DFT-r2SCAN run on Tl2Cr2TeS6 (C2/m) finished: main component V_zz of the EFG tensor at Te = -1.60 ×10²¹ V/m², asymmetry parameter η of the Te EFG tensor = 0.10
r²SCAN+U run on SrAgCoF6 (P42nm) finished: main component V_zz of the EFG tensor at Co = 19.8 ×10²¹ V/m², asymmetry parameter η of the Co EFG tensor = 0.08, abs(C_Q) for Co = 201 MHz, frequency of the uppermost Co NQR line = 43.0 MHz
DFT-r2SCAN run on Mg2Pt3Ge (R-3m) finished: main component V_zz of the EFG tensor at Mg = -0.92 ×10²¹ V/m², asymmetry parameter η of the Mg EFG tensor = 0.00, abs(C_Q) for Mg = 4.41 MHz, frequency of the uppermost Mg NQR line = 1.32 MHz, main component V_zz of the EFG tensor at Ge = -7.04 ×10²¹ V/m², asymmetry parameter η of the Ge EFG tensor = 0.00
DFT-r2SCAN run on YMoN3 (P21/m) finished: main component V_zz of the EFG tensor at Y = -6.21 ×10²¹ V/m², asymmetry parameter η of the Y EFG tensor = 0.42, main component V_zz of the EFG tensor at Mo = -6.69 ×10²¹ V/m², asymmetry parameter η of the Mo EFG tensor = 0.24, abs(C_Q) for Mo = 3.56 MHz, frequency of the uppermost Mo NQR line = 1.06 MHz
DFT-r2SCAN run on Mg4CdS5 (I-4m2) finished: main component V_zz of the EFG tensor at Cd = -2.36 ×10²¹ V/m², asymmetry parameter η of the Cd EFG tensor = 0.00
DFT-r2SCAN run on Sc2Fe2CP2 (C2/m) finished: main component V_zz of the EFG tensor at C = -2.83 ×10²¹ V/m², asymmetry parameter η of the C EFG tensor = 0.33, main component V_zz of the EFG tensor at P = 6.25 ×10²¹ V/m², asymmetry parameter η of the P EFG tensor = 0.17
DFT-r2SCAN run on ScPtAl (Pnma) finished: main component V_zz of the EFG tensor at Sc = 2.05 ×10²¹ V/m², asymmetry parameter η of the Sc EFG tensor = 0.05, abs(C_Q) for Sc = 10.9 MHz, frequency of the uppermost Sc NQR line = 2.34 MHz, main component V_zz of the EFG tensor at Al = 1.43 ×10²¹ V/m², asymmetry parameter η of the Al EFG tensor = 0.83
r²SCAN+rVV10 run on ScPSe3S (P-1) finished: main component V_zz of the EFG tensor at Sc = 1.61 ×10²¹ V/m², asymmetry parameter η of the Sc EFG tensor = 0.74, abs(C_Q) for Sc = 8.55 MHz, frequency of the uppermost Sc NQR line = 1.73 MHz, main component V_zz of the EFG tensor at P = -1.28 ×10²¹ V/m², asymmetry parameter η of the P EFG tensor = 0.44
DFT-r2SCAN run on Ca2Cu3ZnGa4 (P-4m2) finished: main component V_zz of the EFG tensor at Ca = 1.17 ×10²¹ V/m², asymmetry parameter η of the Ca EFG tensor = 0.18, abs(C_Q) for Ca = 1.15 MHz, frequency of the uppermost Ca NQR line = 0.247 MHz, main component V_zz of the EFG tensor at Zn = -0.59 ×10²¹ V/m², asymmetry parameter η of the Zn EFG tensor = 0.00
DFT-r2SCAN run on Sr2InGeS5 (Cmc21) finished: main component V_zz of the EFG tensor at In = -7.08 ×10²¹ V/m², asymmetry parameter η of the In EFG tensor = 0.91, abs(C_Q) for In = 132 MHz, frequency of the uppermost In NQR line = 20.5 MHz, main component V_zz of the EFG tensor at Ge = -7.37 ×10²¹ V/m², asymmetry parameter η of the Ge EFG tensor = 0.46
r²SCAN+rVV10 run on RbKNbCl6 (P-31c) finished: main component V_zz of the EFG tensor at Rb = 2.11 ×10²¹ V/m², asymmetry parameter η of the Rb EFG tensor = 0.38, abs(C_Q) for Rb = 6.81 MHz, frequency of the uppermost Rb NQR line = 3.48 MHz, main component V_zz of the EFG tensor at K = 1.09 ×10²¹ V/m², asymmetry parameter η of the K EFG tensor = 0.07
r²SCAN+U+rVV10 run on TlMnIBr2 (P21/m) finished: main component V_zz of the EFG tensor at Tl = 5.61 ×10²¹ V/m², asymmetry parameter η of the Tl EFG tensor = 0.63, main component V_zz of the EFG tensor at Mn = 4.99 ×10²¹ V/m², asymmetry parameter η of the Mn EFG tensor = 0.97, abs(C_Q) for Mn = 39.9 MHz, frequency of the uppermost Mn NQR line = 10.6 MHz
DFT-r2SCAN run on La2Pd5Si2 (P4/mmm) finished: main component V_zz of the EFG tensor at Si = 2.69 ×10²¹ V/m², asymmetry parameter η of the Si EFG tensor = 0.00
r²SCAN+rVV10 run on Tl3NpSb2Se6 (C2/m) finished: main component V_zz of the EFG tensor at Sb = -2.83 ×10²¹ V/m², asymmetry parameter η of the Sb EFG tensor = 0.20, abs(C_Q) for Sb = 37.1 MHz, frequency of the uppermost Sb NQR line = 11.1 MHz
DFT-r2SCAN run on CaAl2Si2 (P-3m1) finished: main component V_zz of the EFG tensor at Ca = -0.06 ×10²¹ V/m², asymmetry parameter η of the Ca EFG tensor = 0.00, abs(C_Q) for Ca = 0.064 MHz, frequency of the uppermost Ca NQR line = 0.014 MHz, main component V_zz of the EFG tensor at Al = 0.39 ×10²¹ V/m², asymmetry parameter η of the Al EFG tensor = 0.00
DFT-r2SCAN run on Ni2IrSn4 (R-3m) finished: main component V_zz of the EFG tensor at Ni = -3.09 ×10²¹ V/m², asymmetry parameter η of the Ni EFG tensor = 0.00, abs(C_Q) for Ni = 12.1 MHz, frequency of the uppermost Ni NQR line = 6.05 MHz
DFT-r2SCAN run on MnInAlS4 (I-4) finished: main component V_zz of the EFG tensor at S = -7.95 ×10²¹ V/m², asymmetry parameter η of the S EFG tensor = 0.84, abs(C_Q) for S = 13.3 MHz, frequency of the uppermost S NQR line = 7.42 MHz
r²SCAN+rVV10 run on ZrPTe (P4/nmm) finished: main component V_zz of the EFG tensor at Zr = -0.02 ×10²¹ V/m², main component V_zz of the EFG tensor at P = -9.31 ×10²¹ V/m², asymmetry parameter η of the P EFG tensor = 0.00, main component V_zz of the EFG tensor at Te = -2.40 ×10²¹ V/m², asymmetry parameter η of the Te EFG tensor = 0.00
r²SCAN+rVV10 run on CaAg2GeSe4 (I222) finished: main component V_zz of the EFG tensor at Ge = 0.96 ×10²¹ V/m², asymmetry parameter η of the Ge EFG tensor = 0.33, abs(C_Q) for Ge = 4.53 MHz, frequency of the uppermost Ge NQR line = 0.748 MHz, main component V_zz of the EFG tensor at Se = 28.9 ×10²¹ V/m², asymmetry parameter η of the Se EFG tensor = 0.50
r²SCAN+rVV10 run on La6CoCl11 (P42/n) finished: main component V_zz of the EFG tensor at Co = 21.8 ×10²¹ V/m², asymmetry parameter η of the Co EFG tensor = 0.14, abs(C_Q) for Co = 221 MHz, frequency of the uppermost Co NQR line = 47.3 MHz
r²SCAN+rVV10 run on SrAgSeBr (R-3m) finished: main component V_zz of the EFG tensor at Se = 1.23 ×10²¹ V/m², asymmetry parameter η of the Se EFG tensor = 0.00, main component V_zz of the EFG tensor at Br = -1.52 ×10²¹ V/m², asymmetry parameter η of the Br EFG tensor = 0.00, abs(C_Q) for Br = 11.4 MHz, frequency of the uppermost Br NQR line = 5.68 MHz
DFT-r2SCAN run on Ca3AlN3 (Cmcm) finished: main component V_zz of the EFG tensor at Al = 6.81 ×10²¹ V/m², asymmetry parameter η of the Al EFG tensor = 0.54, abs(C_Q) for Al = 24.2 MHz, frequency of the uppermost Al NQR line = 6.89 MHz
DFT-r2SCAN run on Rb3Cd2SbO6 (C2/m) finished: main component V_zz of the EFG tensor at Cd = 8.50 ×10²¹ V/m², asymmetry parameter η of the Cd EFG tensor = 0.20, main component V_zz of the EFG tensor at Sb = 2.52 ×10²¹ V/m², asymmetry parameter η of the Sb EFG tensor = 0.06, abs(C_Q) for Sb = 33.0 MHz, frequency of the uppermost Sb NQR line = 9.91 MHz
DFT-r2SCAN run on Mn6FeZnN2 (P4/mmm) finished: main component V_zz of the EFG tensor at Fe = -0.93 ×10²¹ V/m², asymmetry parameter η of the Fe EFG tensor = 0.00, main component V_zz of the EFG tensor at Zn = 1.01 ×10²¹ V/m², asymmetry parameter η of the Zn EFG tensor = 0.00, abs(C_Q) for Zn = 2.99 MHz, frequency of the uppermost Zn NQR line = 0.898 MHz